Calculated properties

crystal & symmetry & case & functional & remark & result \\
\hline
Zr at the coincidence interface of Mo(110) with O-terminated α-quartz SiO2(0001) & - & one solute atom per 1.19 nm², matched at 17:6 surface cells, rotated by 4.7°, SiO2 strained by -0.9% and -4.3% & PBEsol & not checked against measurements; an idealized interface, with no sites tried inside the SiO2; the partner has distorted & segregation energy from a substitutional site in bulk Mo (negative if bound) (most stable site) -1.84 eV \\
SiCH3* → CH3* + Si* step on the Si-terminated CoSi2(111) slab & - & - & RPBE//rev-vdW-DF2 & - & activation barrier from the adsorbed reactant 1.77 eV \\
Mo$_{3}$Al & Pm$\bar{3}$n, no. 223 & N substituting for Al in an off-center position & r2SCAN + defect scattering theory & not checked against measurements & residual resistivity in the dilute limit 29.0 μΩ cm per at.% \\
a-InGaZnO$_{4}$ (cooling rate 3 K/ps) & - & O atom (bonded to 1 In and 2 Zn; 2.98 Å from the defect) at interstitial H (charge +1; as a hydroxyl; nearest metals Ga at 2.4 Å, In at 2.6 Å, Zn at 2.7 Å, Zn at 2.7 Å and Ga at 2.9 Å) & HSE06 on r2SCAN geometries & such values missed their lab check; a learned potential made the glass; the sign means little, as η is near 1 & quadrupole coupling C_Q of ¹⁷O -5.27 MHz \\
MoBr$_{4}$ (g) + 2 CH$_{3}$CH$_{2}$OH (g) = Mo (s) + 2 CH$_{3}$CHO (g) + 4 HBr (g) & - & - & ωB97M-V with measured sublimation enthalpies & this method missed its lab check & reaction enthalpy at 298 K 1.18 eV \\
CH$_{2}$-bridged OSG (SiCOH) with CH$_{2}$ at 25% of the bridging sites (modeled as Si$_{32}$C$_{16}$O$_{48}$H$_{32}$) & - & reaction Si-O + H2 → Si-H + H-O of one molecule with one Si-O bond, for the bond with the lowest-energy transition state found & r2SCAN+rVV10 & barely checked against measurements; the glass is a bond-switching model; probably about 0.2 eV too low, to judge by coupled cluster on molecules & activation barrier (from the molecule's lowest state beside the bond) 2.28 eV \\
ClF$_{3}$(ads) on clean Ru(0001) & - & coverage 0.99 per nm², reacted: split into Cl (on Ru) and 3 × F (on Ru), 3 Cl-F bonds opened & vdW-DF2 & - & shortest bond from adsorbate Cl to surface Ru 2.57 Å \\
GaP & F$\bar{4}$3m, no. 216 & substitutional As on the Ga site at the (111) intrinsic stacking fault, defect charge of 0 & PBEsol on rescaled r2SCAN geometries (VASP) & not checked against measurements & segregation energy (on the site nearest the fault plane, negative if bound) -0.195 eV \\